According to a mean-field microkinetic model on optB88-vdW//rev-vdW-DF2 (worse than guessing on published processes), the thermal ALD cycle Ir(acac)(CO)2 / purge / B2H6 / purge for Ir on Ir(111) (doses: 10 Pa for 2 s then 100 Pa for 10 s, with 5 s purges, acac: acetylacetonate) (remark: this model missed its lab check; the model has no sink for the precursor's carbon, so any that stays limits growth; saturation is unsure, as dense layers rebuild the surface; unlimited, CVD-like growth from an endless supply of gas, with solid B favoured) has a net Ir growth per cycle (300 °C) of 0.55 atoms/nm² and a net Ir growth per cycle (400 °C) of 8.1 atoms/nm².

According to a mean-field microkinetic model on RPBE//rev-vdW-DF2 (worse than guessing on published processes), thermally activated ALD of IrSi using IrCl(CO)3/SiH3CH3 cycles on IrSi(011) terminated by silicon (cell edges b < a < c) (doses: 10 Pa for 2 s then 100 Pa for 10 s, with 5 s purges) (remark: this model missed its lab check; growth from the precursor alone may be false; the model has no sink for the precursor's carbon, so any that stays limits growth; some by-products' volatility is assumed; self-limited growth; the amount may depend on the film's assumed reach) has a net Ir growth per cycle (300 °C) of 25 atoms/nm² and a net Si growth per cycle (300 °C) of 26 atoms/nm².